C on Si's site near the interface of nitrided SiO2 on the polar faces of 4H-SiC, 1.9 Å into the amorphous SiO2 from interface 2, the C face, (000-1), of 4H-SiC against nitrided SiO2, at a site bonded to 4 O | HSE06 hybrid DFT (remark: one site in one model; this method missed its lab check) | defect level (+1/0) above E_V of a-SiO2 2.84 eV | E_CBM(a-SiO2) − ε(+1/0) 4.64 eV